Q: What does rev-vdW-DF2 give for subsurface interstitial N under the stepped Rh(211) surface (1.4 N atoms/nm², most stable site 2.15 to 4.3 Å deep)?
A: The N vibrational frequency (lowest of three modes, frozen lattice) is 477 cm⁻¹, the second lowest of the three N normal-mode frequencies in a rigid host is 481 cm⁻¹ and the frequency ν of the stiffest of the three localized N modes with the host held fixed is 488 cm⁻¹.